Computed values

## C40 chromium disilicide, +2.4% uniaxial strain along [0001]
GW (G0W0@PBE) results
calculated energy band gap: 0.5 eV
measured: unstrained CrSi2 (C40, P6222): band gap 0.35 eV (single crystal)

## rhombohedral ordered Mg0.5Zn0.5GeO3 in R3, no. 146
GW (G0W0@PBE) results
calculated energy band gap: 5.4 eV

## rhombohedral Sc2YAlO6 in R3, no. 146
DFT-PBE results
calculated energy band gap: 4.4 eV

## monoclinic CuZnO2 in Cm, no. 8, at 12 GPa
HSEsol results
calculated energy band gap: 0.0 eV